Calculated properties

crystal; symmetry; functional; remark; energy of the lowest non-ferromagnetic order relative to the ferromagnetic state [meV per magnetic atom]
silver difluoride; Cmce, #64; r2SCAN+rVV10; -; -61
OsFeO₄; P2₁/c, #14; r2SCAN+U; -; -70
Fe₄F₁₃; C2/m, #12; r2SCAN+U; -; -103
LiMn2Se2S; Cmc21; r2SCAN; -; 9
FeCoCa₂O₆; P2₁/c, #14; r2SCAN+U; -; 16.5
Fe₄Ba₄O₁₁; C2/m, #12; r2SCAN; -; -142
UBiTe; I4/mmm, #139; r2SCAN+rVV10; -; -5
MoMn₂NiO₆; R3, #146; r2SCAN+U; the magnetic order is undecided; -23
Dy2CoCrO6; P21/c; r2SCAN; 4f moments left out; -37
MnBa₂IF₅; Immm, #71; r2SCAN; -; -12
iron tetrafluoride; Fdd2, #43; r2SCAN+U; -; -10
Li2ReO4; Cmce; r2SCAN; -; -60
MnSnO₄H; Cc, #9; r2SCAN+rVV10; -; -12
VLaGe; I4/mmm, #139; r2SCAN; -; -83
AlCo₄Sc₃; I4/mmm, #139; r2SCAN; -; -64
Mo₂Fe₇Li₇O₁₆; C2/m, #12; r2SCAN+U; -; -50
iron(III) chloride; Im-3, #204; r2SCAN+U+rVV10; -; -158
MnKO₂; C2/m, #12; r2SCAN+U+rVV10; -; -43.2
LiFeO2; Pnnm; r2SCAN+U; -; -200
dibarium ferrite; I-42m, #121; r2SCAN+rVV10; -; -333
NaMn3O6H2; C2/m; r2SCAN; -; -62.9
CrAuS₂; P6₃/mmc, #194; r2SCAN; -; -8
Mn₂Na₁₁I₄Cl₁₁; I-4m2, #119; r2SCAN+U+rVV10; -; -52
Fe2IrH; P-3m1; r2SCAN; -; -59